Simulation summary

formula; space group; case; method; result
Cu8Ge; I4/mmm; substitutional cobalt impurity at the copper site (CoCu) (next to 10 Cu and 2 Ge), 1 in every 24 substituted; r2SCAN; "density of states N(E) averaged over approximately EF ± 0.4 eV 0.327 states/eV per atom; spin polarization P close to the Fermi level -6.39 %"
beta-tungsten; -; -; HSE06; density of states N(E) averaged over approximately EF ± 0.4 eV 0.290 states/eV per atom
CaYCu2Ge2; P-3m1; neutral Cu vacancy, 24-atom cell; vdW-DF-C09; density of states N(E) averaged over approximately EF ± 0.4 eV 0.526 states/eV per atom
Al3Co2Si; Fd-3m; substitutional palladium impurity at the cobalt site (PdCo), 1 in every 8 substituted; LDA; density of states N(E) averaged over approximately EF ± 0.4 eV 0.383 states/eV per atom